Computed values

cubic trivanadium silicide, Ni atom occupying a vanadium lattice site (Ni_V), site fraction 1/24
functional: r2SCAN+rVV10
density of states within about 0.4 eV of the Fermi energy: 0.998 states/eV per atom